{"compound": "polar orthorhombic (Pca21) HfO2 with Si on 6.25% of the cation sites", "system": "(001) film at -2% biaxial strain, one quasi-random Hf30Si2O64 cell, uniform polarization reversal with the polar and spacer layers swapping roles", "method": "HSE06 on r2SCAN+rVV10 geometries", "remark": "not checked against measurements", "barrier height for polarization switching [meV per formula unit]": 55.5}
{"compound": "wurtzite GaN with Sc on 50% of the cation sites", "system": "(0001) film at +1% biaxial strain, one quasi-random Ga24Sc24N48 cell, lowest unconstrained path found for polarization reversal in 48 formula units", "method": "HSE06 on r2SCAN+rVV10 geometries", "remark": "not checked against measurements", "barrier height for polarization switching [meV per formula unit]": 53.6}
{"compound": "polar orthorhombic (Pca21) HfO2 with Y on 3.12% of the cation sites and F on 1.56% of the anion sites", "system": "zero external stress, single Hf31YO63F SQS cell, concerted ferroelectric switching via tetragonal geometry", "method": "DFT (r2SCAN)", "remark": "not checked against measurements", "barrier height for polarization switching [meV per formula unit]": 82.4, "E_reversed − E_initial (dopants fixed in place) [meV per formula unit]": 3.0, "spontaneous polarisation along c, taken as half the switched charge [μC/cm2]": 50.3}
{"compound": "La- and Ta-codoped o-Hf0.5Zr0.5O2 (Pca2₁), La at 12.5% and Ta at 12.5% of the cation sublattice", "system": "σ = 0, Hf12Zr12La4Ta4O64 SQS (one configuration), lowest path found for P reversal of 32 f.u., no constraint on the path", "method": "r2SCAN+rVV10", "remark": "not checked against measurements; the polar phase is strongly distorted", "barrier height for polarization switching [meV per formula unit]": 0.4}
{"compound": "wurtzite GaN with Sc on 41.7% of the cation sites", "system": "(0001) film at -1% biaxial strain, one quasi-random Ga28Sc20N48 cell, uniform polarization reversal through the layered hexagonal structure", "method": "HSE06 on r2SCAN+rVV10 geometries", "remark": "not checked against measurements", "barrier height for polarization switching [meV per formula unit]": 329.0}
{"compound": "polar orthorhombic (Pca21) ZrO2 with Ge on 6.25% of the cation sites", "system": "stress-free, one quasi-random Zr30Ge2O64 cell, uniform polarization reversal through the tetragonal structure", "method": "r2SCAN+rVV10", "remark": "not checked against measurements; the path passes a structure below both polar states", "barrier height for polarization switching [meV per formula unit]": 19.2}
{"compound": "polar orthorhombic (Pca21) HfO2 with Al on 6.25% of the cation sites and compensating vacancies on 1.56% of the O sites", "system": "(001) film at -2% biaxial strain, one quasi-random Hf30Al2O63 cell, uniform polarization reversal through the tetragonal structure", "method": "r2SCAN+rVV10", "remark": "not checked against measurements", "barrier height for polarization switching [meV per formula unit]": 73.1, "E_reversed − E_initial (dopants fixed in place) [meV per formula unit]": 39.7, "spontaneous polarisation along c, taken as half the switched charge [μC/cm2]": 52.0}
{"compound": "lead-doped ZrO2 in the polar Pca2_1 phase, Pb on 6.25% of cation sites with compensating V_O on 3.12% of O sites", "system": "σ = 0, Zr30Pb2O62 SQS (one configuration), lowest path found for P reversal of 32 f.u., no constraint on the path", "method": "DFT-LDA", "remark": "not checked against measurements", "barrier height for polarization switching [meV per formula unit]": 25.8}
{"compound": "hexagonal wurtzite ZnO", "system": "(0001) thin film, -2% epitaxial strain, lowest unconstrained path found for ferroelectric switching of 48 f.u.", "method": "DFT (PBEsol)", "remark": "not checked against measurements", "barrier height for polarization switching [meV per formula unit]": 70.3}
{"compound": "cobalt-doped Hf0.5Zr0.5O2 in the polar Pca2_1 phase, Co on 6.25% of cation sites with compensating V_O on 3.12% of O sites", "system": "σ = 0, Hf15Zr15Co2O62 SQS (one configuration), lowest path found for P reversal of 32 f.u., no constraint on the path", "method": "r2SCAN+rVV10", "remark": "not checked against measurements", "barrier height for polarization switching [meV per formula unit]": 25.5}
{"compound": "polar orthorhombic (Pca21) Hf0.5Zr0.5O2 with uncompensated vacancies on 1.56% of the O sites", "system": "stress-free, one quasi-random Hf16Zr16O63 cell, uniform polarization reversal with the polar and spacer layers swapping roles", "method": "DFT (PBEsol)", "remark": "not checked against measurements", "barrier height for polarization switching [meV per formula unit]": 58.8, "E_reversed − E_initial (dopants fixed in place) [meV per formula unit]": 7.8, "spontaneous polarisation along c, taken as half the switched charge [μC/cm2]": 54.9}
{"compound": "GaN (wurtzite), B content 8.33% of cation sites", "system": "(0001) thin film, -1% epitaxial strain, one Ga44B4N48 SQS supercell, lowest unconstrained path found for ferroelectric switching of 48 f.u.", "method": "HSE06 on r2SCAN+rVV10 geometries", "remark": "not checked against measurements", "barrier height for polarization switching [meV per formula unit]": 111.9}
{"compound": "ZnO (wurtzite), Ca content 4.17% of cation sites", "system": "σ = 0, Zn46Ca2O48 SQS (one configuration), lowest path found for P reversal of 48 f.u., no constraint on the path", "method": "DFT (PBEsol)", "remark": "not checked against measurements", "barrier height for polarization switching [meV per formula unit]": 53.9}
{"compound": "polar orthorhombic (Pca21) ZrO2 with La on 6.25% of the cation sites and compensating vacancies on 1.56% of the O sites, with the dopants filling adjacent cation planes in turn, normal to the polar phase's c axis", "system": "stress-free, Zr30La2O63 cell, uniform polarization reversal with the polar and spacer layers swapping roles", "method": "r2SCAN+rVV10", "remark": "not checked against measurements", "barrier height for polarization switching [meV per formula unit]": 42.5, "E_reversed − E_initial (dopants fixed in place) [meV per formula unit]": 13.4, "spontaneous polarisation along c, taken as half the switched charge [μC/cm2]": 49.9}
{"compound": "cadmium-doped HfO2 in the polar Pca2_1 phase, Cd on 3.12% of cation sites with compensating V_O on 1.56% of O sites", "system": "zero external stress, single Hf31CdO63 SQS cell, concerted ferroelectric switching via tetragonal geometry", "method": "DFT (PBEsol)", "remark": "not checked against measurements", "barrier height for polarization switching [meV per formula unit]": 65.3, "E_reversed − E_initial (dopants fixed in place) [meV per formula unit]": 11.1, "spontaneous polarisation along c, taken as half the switched charge [μC/cm2]": 50.4}
{"compound": "polar orthorhombic (Pca21) Hf0.5Zr0.5O2 with La on 6.25% of the cation sites, Si on 3.12% of the cation sites and compensating vacancies on 1.56% of the O sites", "system": "stress-free, one quasi-random Zr15Hf14La2SiO63 cell, lowest unconstrained path found for polarization reversal in 32 formula units", "method": "DFT (PBEsol)", "remark": "not checked against measurements", "barrier height for polarization switching [meV per formula unit]": 15.1}